PBE predicts that LaNbSe4 (I4_1/a, #88) (biaxially strained by -3% in the (001) plane) has an energy relative to the unstrained structure of 11.69 meV per atom and a mean in-plane stress σ_∥ (positive = tensile) of -2.101 GPa.